r2SCAN with spin-orbit coupling run on Ta₄Pt₅Ge₅ (space group I-4), temperature: 900, doping: 20 finished: conductivity mass with 10²⁰ electrons per cm³ at 900 K = 1.23 mₑ, peak power factor with electrons at 900 K for 10 fs = 21.6 μW/(cm K²), peak power factor with electrons at 900 K for 10 fs along the best axis = 42.0 μW/(cm K²), conductivity mass with 10²⁰ holes per cm³ at 900 K = 4.81 mₑ, peak power factor with holes at 900 K for 10 fs = 18.0 μW/(cm K²), peak power factor with holes at 900 K for 10 fs along the best axis = 30.3 μW/(cm K²)